Computed values

At the r2SCAN level, K₂AgF₃ (Immm, #71) shows a hole mass (along b) of 1.0 m_e and a hole mass (along a) of 9.9 m_e. According to r2SCAN+rVV10, C₂₀H₁₂N₂O₂ (P-1, #2) has a hole mass (at 17° from the normal to the ab plane) of 3.4 m_e, a hole mass (at 10° from the normal to the bc plane) of 29 m_e and a hole mass (at 17° from b) of 35 m_e. According to r2SCAN+rVV10, NaMgSb (P4/nmm) has a hole mass (in the ab plane) of 0.35 m_e and a hole mass (along c) of 1.7 m_e. At the r2SCAN level, wurtzite AlN (P6₃mc, #186) shows a hole mass (in the ab plane) of 3.7 m_e and a hole mass (along c) of 0.42 m_e. At the r2SCAN+U level, Sc₃VO₆ (R-3, #148) shows a hole mass (in the ab plane) of 9.7 m_e and a hole mass (along c) of 11 m_e. According to r2SCAN+rVV10, NaSmMgCl₆ (P-31c, #163) has a hole mass (in the ab plane) of 11 m_e and a hole mass (along c) of 1.0 m_e. According to r2SCAN, TlRa₂BiO₆ (I4/m, #87) has a hole mass (in the ab plane) of 0.85 m_e and a hole mass (along c) of 1.1 m_e. At the r2SCAN+rVV10 level, TlCdVO₄ (P2₁/m, #11) shows a hole mass (at 11° from c) of 0.65 m_e, a hole mass (at 11° from the normal to the bc plane) of 2.1 m_e and a hole mass (along b) of 2.3 m_e. At the r2SCAN level, NaCuNpSe₃ (Cmcm, #63) shows a hole mass (along a) of 0.98 m_e and a hole mass (along c) of 1.1 m_e. At the r2SCAN level, Ta₄Pt₅Ge₅ (I-4, #82) shows a hole mass (in the ab plane) of 6.7 m_e and a hole mass (along c) of 0.68 m_e. At the r2SCAN+U+rVV10 level, Mn₅O₉F (P1, #1) shows a hole mass (at 5° from [01−1]) of 5.1 m_e, a hole mass (at 15° from [1−1−1]) of 21 m_e and a hole mass (at 18° from a) of 29 m_e. At the r2SCAN level, V₃SbO₉ (Cc, #9) shows a hole mass (at 6° from c) of 5.1 m_e, a hole mass (along b) of 11 m_e and a hole mass (at 6° from the normal to the bc plane) of 16 m_e. According to r2SCAN+rVV10, C₂₂H₂₀N₆NiS₄ (P-1, #2) has a hole mass (at 5° from the normal to the ac plane) of 12 m_e and a hole mass (at 3° from a) of 26 m_e. At the r2SCAN level, Ba₃Hf₂O₇ (I4/mmm, #139) shows a hole mass (in the ab plane) of 4.8 m_e and a hole mass (along c) of 1.5 m_e. According to r2SCAN, Na3TiF7 (Cm) has a hole mass (along b) of 6.7 m_e, a hole mass (at 16° from the normal to the bc plane) of 7.2 m_e and a hole mass (at 16° from c) of 13 m_e. According to r2SCAN+rVV10, K₃WOS₃Cl (Pca2₁, #29) has a hole mass (along b) of 2.1 m_e, a hole mass (along c) of 5.1 m_e and a hole mass (along a) of 5.9 m_e.